1. amorphous indium gallium zinc oxide with an atomic ratio of In:Ga:Zn = 10:1:1, O atom (bonded to 3 In and 1 Zn at 2.01 to 2.18 Å), defect-free, melt-quenched sample 7: r2SCAN with semicore states (remark: such values missed their lab check; a learned potential made the glass; the sign means little, as η is near 1) NQCC C_Q for ¹⁷O 2.51 MHz
2. silicon nitride wet-etch step in which water, aided by H3PO4, cleaves the Si-N bond of the model cluster Si(NHSiH3)(OH)2-NHSiH3 in aqueous solution, 3 additional explicit water molecules, 1 M etchant, associative mechanism: PBE0-D3(BJ)/SMD//B3LYP-D4 (remark: this method missed its lab check; another of the molecules may react from a side branch more easily; ωB97M-V's Si-N barriers are far below those from measured etch rates) ΔG‡(25 °C, largest rise from reactants or any earlier minimum) 50.3 kJ mol⁻¹
3. rutile MgF2 (space group P42/mnm), Au on Mg's site: G0W0@r2SCAN + r2SCAN relaxation energies (remark: spin-orbit coupling matters here, and is left out; less sure for a partly filled d or f shell; an unsure finite-size correction; the host's gap may be too narrow; not converged with the cell's size; not checked against measurements) (1−/3−) CTL above the VBM 10.12 eV
4. Si(111), with one H on each top Si atom, after adsorbing 5.2 HF per nm², 1.15 nm² cell: HSE06//r2SCAN+rVV10 (remark: a rebuilt layer, which a real surface needn't reach; r2SCAN+rVV10 missed its lab check on level shifts) change in vacuum level on surface modification, aligned to the potential in the slab interior 1.00 eV
5. hafnium zirconate (space group Pc), Ti_Hf-Y_Zr complex, polar orthorhombic phase, Hf and Zr in alternate (001) planes, charge 0, spin 1/2, about C1 symmetry, nucleus: O with 1 Ti at 1.93 Å, 1 Zr at 2.29 Å and 1 Hf at 2.46 Å, 2.23 Å from the atom with the most spin: HSE06 (remark: a lower, rearranged state exists) p-orbital spin population in the atom's PAW sphere 0.419 electrons
6. ring fragment cyclo[CH(SiI3)CHCHCHCH] on Si-terminated ZrSi2(021), axes c < a < b: rev-vdW-DF2 (remark: this method missed its lab check on binding energies) harmonic-oscillator adsorption free energy at 10 Pa, 200 °C -0.14 eV, harmonic-oscillator adsorption free energy at 10 Pa, 300 °C 0.19 eV, harmonic-oscillator adsorption free energy at 10 Pa, 400 °C 0.51 eV
7. 4H-SiC (space group P63mc), B on Si's site next to C on Si's site, 4H polytype, charge 0, C1 symmetry, local vibrational mode: the 4th highest of 5 found about its light atoms, in a phonon gap: r2SCAN (remark: its lab check passed, but had no case like this; further local modes may be missing) vibrational frequency in the harmonic approximation 680 1/cm, harmonic frequency with ¹³C substituted for ¹²C at the defect C atom 677 1/cm
8. Ga/F co-substituted tetragonal Hf0.5Zr0.5O2 of space group P42/nmc, with Ga on 3.12% of cation sites and F on 1.56% of anion sites, zero pressure, one Zr16Hf15GaO63F SQS: LDA (remark: not checked against measurements) mean high-frequency relative permittivity 5.34
9. amorphous indium gallium zinc oxide with an atomic ratio of In:Ga:Zn = 5:1:3, O atom (bonded to 2 In and 2 Zn; 2.97 Å from the defect) at interstitial H (charge +1; as a hydroxyl; nearest metals In at 2.5 Å, In at 2.6 Å, Zn at 2.6 Å, In at 2.7 Å and Zn at 2.7 Å): LAK on r2SCAN geometries (remark: such values missed their lab check; a learned potential made the glass) NQCC C_Q for ¹⁷O 2.68 MHz
10. Cl-covered monoclinic HfO2(-111) with 2.3 terminal (on-top) and 6.9 bridging Cl per nm², one impact of a neutral 15 eV Ar atom, 0° incidence, aimed 0.1 Å from the midpoint of the widest opening between the uppermost atoms, line of flight 0.14 Å from an O atom lying 0.6 Å beneath the top and 1.89 Å from a Hf atom lying 0.1 Å beneath the top, T_slab = 0 K, at the force maximum on the projectile: r2SCAN molecular dynamics (remark: the total energy wasn't well conserved; one trajectory, not a mean) E_kin of the projectile 2.46 eV
11. hydroxylated bixbyite In2O3(111), with 3.4 bridging OH per nm², Hf atom (in C12H33HfN4; bonded to 4 N, and to O of the surface) of reacted Hf(NEtMe)4 (turned into C12H33HfN4 (with H from the slab, on O)), coverage 0.56 per nm²: r2SCAN ΔSCF on r2SCAN+rVV10 geometries (remark: not checked against measurements; other products may be lower; less sure for a transition metal in a compound) ΔE_B(Hf 4f7/2) relative to Hf with 4 N nearest neighbors in gas-phase Hf(NEtMe)4 0.25 eV, initial-state effect on the Hf 4f7/2 BE shift, referenced to Hf with 4 N neighbours in gas-phase tetrakis(ethylmethylamido)hafnium 1.11 eV, final-state (screening) contribution to the Hf 4f7/2 core-level shift relative to Hf bonded to 4 N in gaseous Hf(NEtMe)4 -0.86 eV
12. OH/H-terminated Si0.5Ge0.5(100) (OH on dimer Si, H on dimer Ge, on alternate sides of the row), etch step (*GeH)(*Si)2Si(OH) + HCl(g) → (*GeH)(*Si)SiCl(OH) + *SiH (HCl breaking the Si-Si back bond), initial Si coordination: O at 1.66, Si at 2.35, Si at 2.37, Ge at 2.47 Å, lateral cell area 1.22 nm²: rev-vdW-DF2//r2SCAN+rVV10 (remark: r2SCAN+rVV10 missed its lab check on barriers; a lower path may exist; one random arrangement of the alloy) ΔE‡ relative to the adsorbed state 1.44 eV, transition state energy with respect to the separated reactants 0.98 eV, barrier height for the reverse reaction 1.58 eV
13. clean (111) surface of platinum, Cl atom (in Cl3W; bonded to W; one of 3 alike) of the adsorbed product of the step WCl4* → WCl3* + Cl* (earlier: WCl5 dissociates at its bond to Cl), adsorbate coverage of 0.94 per nm²: r2SCAN on r2SCAN+rVV10 geometries (remark: the program warned about the relaxation's electronic state; the product may have lower forms) ground-state Bader charge of Cl -0.44 e, net Bader charge of the core-ionized chlorine atom, core-hole charge included 0.05 e, screening electrons gained by the adsorbate with the core hole (Bader count, which overstates charge transfer) 0.82
14. CO adsorbed on bare rutile-phase GeO2(110), non-dissociative adsorption, θ = 0.93 nm⁻²: r2SCAN+rVV10 (remark: depends on the slab's thickness) adsorption energy E_ads (negative = exothermic) -0.63 eV
15. amorphous indium gallium zinc oxide with an atomic ratio of In:Ga:Zn = 3:1:1, O atom (of those within 4 Å) whose 1s level changes most at an O vacancy (charge +2): r2SCAN with a full core hole (remark: such values missed their lab check; a learned potential made the glass; some sites aren't minima in HSE06; some sites include a lasting rearrangement of the glass) O K-edge XAS onset energy averaged over 34 sites (at a cross section of 0.25 Mb, broadened by 1 eV, aligned to the experimental ZnO peak) 531.71 eV, lowest site-resolved O K-edge NEXAFS onset (34 sites, threshold of 0.25 Mb, spectra broadened by 1 eV and calibrated to the experimental peak of ZnO) 530.79 eV, onset energy E_onset of the O K absorption edge at 0.25 Mb (largest of 34 site values, 1 eV broadening, calibrated against the measured ZnO peak) 532.68 eV, 1σ dispersion in the onset position of the oxygen K absorption edge over 34 sites 0.48 eV, ⟨E_onset⟩ of the O K edge (mean of 5 sites coordinated to 2 In + 1 Ga + 1 Zn, σ_abs = 0.25 Mb, broadening 1 eV, aligned to exp. ZnO peak) 531.81 eV
16. gas-phase dissociative ionization e⁻ + TaCl2(NMe2) → TaCl2 + NMe2⁺ (rearranged) + 2 e⁻: CCSD(T)//ωB97X-D3(BJ) (remark: not checked against measurements; a ground state's spin is unsure) thermodynamic energy threshold E_thr at 0 K 9.83 eV
17. hexagonal lanthanum sesquioxide, Zr_La-V_O complex, charge 0, spin 1/2, on the O site with 4 La at a mean 2.39 Å, about Cs symmetry, nucleus: La with 7 O at 2.37 to 2.88 Å, 3.62 Å from the atom with the most spin, mean of 2 alike: HSE06 (remark: hardly checked against measurements for such a metal; this charge is never the stable one; the orbital term is left out, and may be large; the isotropic part lacks core polarization) ¹³⁹La A-tensor principal component (smallest in magnitude) -9.41 MHz, middle eigenvalue of the ¹³⁹La hyperfine interaction tensor (ordered by absolute value) -15.7 MHz, principal ¹³⁹La hyperfine coupling of largest magnitude -17.2 MHz
18. cubic cobalt monosilicide (space group P213), N atoms randomly occupying interstitial sites, concentration of 12.0 per 100 lattice sites, magnetic moments initialized parallel: PBEsol (remark: not fully relaxed) r.m.s. atomic displacement √⟨u²⟩ relative to the lattice sites 0.27 angstrom, max. principal strain vs. ideal crystal of equal volume, any cell, ±2 % points 1.8 %, mean coordination number (CN) of an interstitial with Si atoms 2.1, mean coordination number (CN) of an interstitial with Co atoms 2.4
19. wurtzite Al0.67Sc0.33N with Ca on 4.17% of the cation sites and Hf on 4.17% of the cation sites, stress-free, one quasi-random Al28Sc16Hf2Ca2N48 cell, single domain: r2SCAN+rVV10 (remark: not checked against measurements) piezoelectric coefficient e33 2.58 C/m2, piezoelectric coefficient e31 -0.72 C/m2, piezoelectric coefficient e15 -0.26 C/m2, e31,f -2.54 C/m2
20. tetragonal lanthanum disilicide (space group I41/amd), random vacancies on the La sublattice, La-site fraction 19%, overall site fraction 6.2/100, no phonons, direction-averaged: PBEsol + Kubo-Greenwood (remark: from only two cells) ρ_0 55.0 μΩ cm, specific residual resistivity of the defects ρ_0/c 8.8 μΩ cm per % of sites
21. amorphous Ga-Zn mixed oxide with a molar Ga-to-Zn ratio of 1:1, O atom (bonded to 3 Ga at 1.88 to 1.97 Å), defect-free, melt-quenched sample 8: LAK on r2SCAN geometries (remark: such values missed their lab check; a learned potential made the glass) NQCC C_Q for ¹⁷O 5.95 MHz
22. clean Ge(100)-p(2×2) buckled-dimer surface after addition of 3.1 HCl per nm², recoil ejection of H from the surface, H knocked outward at 0° to the surface normal, starting 0.52 Å below the highest atom, 1 H-Ge bond to the substrate, 1.28 nm² supercell at 0 K: PBEsol on r2SCAN geometries (remark: the same calculation in r2SCAN missed its lab check on differences between elements' cohesive energies) energy cost of removing a neutral hydrogen atom with all atomic positions fixed 3.15 eV
23. Al(C2H5)3Cl* → Al(C2H5)2Cl* + C2H5* step on Al-terminated D0₂₃ ZrAl3(110): optB88-vdW//rev-vdW-DF2 (remark: the same calculation in rev-vdW-DF2 missed its lab check) intrinsic activation energy of the surface step, from the adsorbed reactant 0.47 eV
24. amorphous indium gallium zinc oxide with an atomic ratio of In:Ga:Zn = 1:1:4, O atom (bonded to 1 Ga and 3 Zn; to 1 Ga and 2 Zn without the defect; 2.41 Å from the defect) at an O vacancy with one H 3.4 Å away (charge -1; as H on metal; the missing O was bonded to 1 Ga and 2 Zn; the metals nearest to the vacant site are Zn at 1.6 Å, Zn at 1.7 Å, Zn at 2.1 Å, Zn at 2.2 Å and Zn at 3.3 Å): r2SCAN (remark: not checked against measurements; a learned potential made the glass; it may ionize in a larger cell; metals trap two of the electrons, and in HSE06 such forms are almost never as stable as charge +1; includes a lasting rearrangement of the glass; without the cell's charged background, about 0.2 eV higher per unit of positive charge; with the core hole its sign may differ) initial-state O 1s core-level shift (CLS) from the mean O binding energy in the defect-free film 0.12 eV, O 1s binding energy shift without final-state effects, relative to the same atom in the absence of the defect 0.08 eV